DFT results

hydroxylated monoclinic HfO2(-111), with 2.3 terminal OH and 2.3 bridging OH per nm², band of the Hf-O stretch of O bonded to two Hf (one mode per cell) at the reacting site after the step O-H* + O-HfCl3* → (O)2HfCl2* + HCl (earlier: HfCl4 binds at O-H and loses Cl as HCl), 1.3 nm² cell | GGA-PBEsol (remark: the product may have lower forms) | average length of the bonds undergoing the stretching vibration 2.025 Å
bare (010) surface of NiSi (space group Pnma, b < a and b < c), surface Ni atom (bonded to 4 Si, and to Hf of the adsorbate; 0.1 Å below the adsorbate-free surface's top heavy atom) beside intact adsorbed Hf(NMe2)4, areal coverage of 0.44 per square nanometer | r2SCAN on r2SCAN+rVV10 geometries (remark: the thin slab distorts; the surface is metastable, as it has a lower form; partly dissociated, with a bond stretched by over 18%) | initial-state Bader charge of Ni (no core hole) -0.69 e | Bader atomic charge q(Ni) in the core-hole final state, hole charge counted -0.28 e
α-quartz SiO2(0001) with 9.7 geminal silanols per nm², C atom (in a molecule with no bond to the surface; bonded to H, O and 2 C) of intact adsorbed iPrOH, coverage 0.70 per nm² | HSE06 ΔSCF on r2SCAN+rVV10 geometries (remark: not checked against measurements) | shift in C 1s binding energy relative to the C with H, O and 2 C neighbours in gaseous iPrOH -0.20 eV
reaction Rh(Me-amd)(CO)2* → Rh(CO)2* + Me-amd* on Rh(111) precovered with 10.2 O per nm², 1.57 nm² cell, Me-amd: N,N'-dimethylacetamidinate | harmonic transition-state theory on optB88-vdW//rev-vdW-DF2 (remark: the same calculation in rev-vdW-DF2 missed its lab check on clean surfaces' barriers; DFT didn't follow the whole path; may be too fast, as any rise to the separated fragments isn't counted) | log10(k1/s⁻¹), forward step, T = 200 °C 1.8 | log10(k1/s⁻¹), forward step, T = 300 °C 3.7 | log10(k1/s⁻¹), forward step, T = 400 °C 5.1 | common logarithm of the reaction probability per surface collision from the gas phase at 300 °C, layer blocking not included -0.7
indium gallium oxide (amorphous, 2 In per 1 Ga), O atom (neighbours Ga at 1.91 Å (which has 5 O), In at 2.04 Å (5 O), In at 2.07 Å (5 O); 3.92 Å from the defect) at an O vacancy (charge +2; the missing O was bonded to 3 In and 1 Ga; nearest metals Ga at 1.8 Å, In at 2.1 Å, In at 2.1 Å, In at 2.6 Å and Ga at 3.8 Å), broadened by 1 eV, energy scale aligned to the experimental peak of ZnO | r2SCAN with a full core hole (remark: such values missed their lab check; a learned potential made the glass; includes a lasting rearrangement of the glass) | O K-edge XANES onset energy at σ = 0.25 Mb 531.68 eV | centroid energy of the O K-edge absorption spectrum between 528 and 548 eV 538.55 eV | O K-edge XAS peak position (1st of 4 peaks) 534.1 eV | O K-edge photoabsorption peak location (no. 2 of 4) 537.2 eV | energy of the 3rd of 4 absorption maxima at the oxygen K edge 539.8 eV | photon energy of the 4th of 4 absorption maxima at the oxygen K edge 544.2 eV
hexagonal gallium mononitride, Mn_Ga-V_Ga complex, charge 0, spin 5/2, about Cs symmetry, nucleus: N with 1 Mn at 1.72 Å and 2 Ga at 1.95 Å, 1.72 Å from the atom with the most spin | r2SCAN on HSE06 geometries (remark: may be spin-contaminated) | ¹⁴N quadrupole coupling constant e²qQ/h -0.84 MHz | net spin within the atom's Voronoi cell -0.193 electrons
wurtzite indium mononitride in P63mc, point defect H_i, in the q = +1 charge state | PBEsol (partly with r2SCAN force constants) + T-matrix (remark: not checked against measurements; the defect's scattering is probably a little low; a charged defect's resonance can depend on the cell's size; from a small supercell, whose images affect the defect strongly; the host's gap nearly or wholly closes in this functional; rough, as an atom is too loosely held to be harmonic) | minimum resonant phonon-scattering frequency, sharp or broad, from the phase shifts δ(ω) 2.3 THz
diamond (carbon), point defect Ti_C, q = -1, 1 unpaired spin | r²SCAN (remark: rough, as its electronic state depends on the k-points) | Ti displacement from the ideal lattice site 0.01 Å